formula  symmetry  theory  density of states within about 0.2 eV of the Fermi energy [states/eV per atom]
AlReNb6  Pm-3, No. 200  rev-vdW-DF2  0.681
Au2CdSnS3Te  Cm  PBEsol  0.091